Simulation summary

| formula | space group | method | energy offset between the first and second valence bands [eV] |
|---|---|---|---|
| C8H16N2O6Zn | P2_1/c, no. 14 | r2SCAN+rVV10 | 0.00 |